Simulation summary

Formula  Space group  Case  Method  Remark  Defect formation energy [eV]
Ti6GeSi2  P31m  neutral Ge vacancy, 54-atom cell, from the pure elements  r2SCAN+SOC  -  2.78
intermetallic SrPd2In  P63/mmc, No. 194  neutral interstitial argon atom, 32-atom supercell, referenced to the pure elements  SevenNet-0 (machine-learned potential)  -  0.92
intermetallic TiAgAl2  P4/mmm, No. 123  neutral antisite titanium on the silver sublattice, 32-atom supercell, referenced to the pure elements  DFT-r2SCAN  -  -0.05
SnSi5C2Ge4  P3m1  neutral Ge vacancy (site 2 of 4), 36-atom cell, from the pure elements  DFT-HSE06  doubtful: it includes the strain energy of another functional's geometry  2.95